First-principles data

formula  space group  case  method  γ<sub>surf</sub> [J/m²]
(010)-oriented BePdCl<sub>6</sub> surface  P1  -  r2SCAN meta-GGA  0.05
(01-15)-oriented Ni<sub>2</sub>ZnSi<sub>3</sub> surface  R3m  no spin  r2SCAN meta-GGA  1.53
(10-1)-oriented Ca<sub>10</sub>As<sub>2</sub>S<sub>7</sub> surface  P2<sub>1</sub>/c  -  r2SCAN meta-GGA  0.57
CsAlAs2Se5  P1  (010) surface  r2SCAN meta-GGA  0.14
CdBeTe2  I-42d  (103) surface  r2SCAN+rVV10  0.59
(10-10)-oriented CsSnP surface  P6<sub>3</sub>mc  -  r2SCAN meta-GGA  0.37
YCu4Au  F-43m  (100) surface  r2SCAN meta-GGA  1.56
(11-26)-oriented GeSi surface  R-3m  -  r2SCAN meta-GGA  1.27